Computed values

formula, case, theory, remark, energy of zero-point vibrations [eV]
gaseous TeMe(OSiMe3), name: methyl(trimethylsiloxo)tellurium, ωB97X-D3(BJ), -, 4.159
gaseous NiH(iPr-amd)⁺, "quartet, cation of: (N,N'-diisopropylacetamidinato)hydridonickel", ωB97X-D3(BJ), a ground state's spin is unsure, 6.828
gaseous BPhCl2⁺, "doublet, cation of: dichloro(phenyl)borane", ωB97X-D3(BJ), -, 2.599
gaseous CrCp(NH2), name: amido(cyclopentadienyl)chromium, ωB97X-D3(BJ), -, 2.954